{"formula": "Fr2TcF6", "sg": "No. 164", "xc": "r2SCAN", "electron density of states mass [m_e]": 33, "effective density of conduction states at 300 K [per cm³]": 4.7e+21, "distance to the next conduction band of its spin [eV]": 0.00, "hole density of states mass [m_e]": 27, "effective density of valence states at 300 K [per cm³]": 3.6e+21, "distance to the next valence band of its spin [eV]": 0.00}
{"formula": "La4RuTe3", "sg": "No. 13", "xc": "r²SCAN+rVV10", "energy of formation [eV/atom]": -1.43}